Simulation summary

A (100)-oriented surface of LaRhSn₃ (I4mm) (thickness t = 9.5 Å) was studied in DFT (r2SCAN), where its avg. NN distance rNN equals 2.740 angstrom, its slab thickness d between the centres of the outermost atoms equals 7.699 angstrom and its shortest interatomic contact equals 2.517 angstrom.

Within DFT (LDA), a (10-11) film of CoPt₄ (parent-cubic {733} orientation, with a thickness of about 7 Å) is found to have a work function Φ of 5.90 eV.

Within DFT (r2SCAN), Ba₃MnSn₂O₉ (P-3m1) is found to have a largest on-site spin moment of 2.790 μ_B.

A (001)-oriented surface of rock-salt lead polonide (thickness t = 6.6 Å) was studied in DFT (r2SCAN), where its E_vac − E_CBM equals 3.35 eV.

Ni₃AgCu₄ (Pmm2) was studied in r2SCAN+rVV10, where its enthalpy of formation equals 0.12 eV/atom.

Li_Mg (14-fold site) in BaMg₆Sn₂ (P4/mmm) (site fraction 1/24) was studied in SevenNet-l3i5 (machine-learned potential), where its substitution energy equals -0.25 eV.

Within DFT (r2SCAN), a neutral Sn vacancy (site 1 of 2) in MoPd12Sn3 (P4/mmm) (32-atom cell) is found to have a mean radial shift ⟨Δr⟩ of the defect's first neighbours (negative if inward) of -0.027 angstrom and a largest displacement of a host atom of 0.112 angstrom.

Pb_Ga (site 1 of 3) in Ga₅Al₂Sb₇ (P1) (site fraction 1/10) was studied in PET-OMat-S (machine-learned potential), where its substitution energy equals 0.95 eV.

Within HISS, a (100) film of Co₃PtNi₂ (around 11 Å in thickness, indices relative to the ordered structure's axes) is found to have a calculated energy band gap of 0.00 eV.

A neutral Mg-on-Sb antisite in Mg2Pt5Sb (Pbam) (32-atom cell) was studied in DFT (PBEsol), where its electronic DOS in a window of about ±0.4 eV centered on the Fermi energy equals 0.275 states/eV per atom.

Within hybrid DFT (HSE06), Nb₃VO₈ (C2/m) is found to have a magnetic moment of 0.17 μB/atom.

The (010) surface of Ni2AlP (P21/c) (10.9 Å film) was studied in DFT (PBEsol), where its work function Φ equals 4.76 eV.